PET-MAD-S 1.6 (machine-learned potential) predicts that Si2CGe (Cm) has a formation energy of 0.2 eV/atom.
LAK predicts that monoclinic WO3 (P21/c) (remark: doubtful: it includes the strain energy of another functional's geometry) has a formation energy of -2.4 eV/atom. When it is measured, the formation enthalpy is -201.45 kcal/mol (298 K, yellow form).
RPBE gives tetragonal La1 Lu2 O6 Y1 (P4/mmm) a formation energy of -2.9 eV/atom.
DFT-PBE gives CuCr4FeS8 (F-43m) a formation energy of -0.6 eV/atom.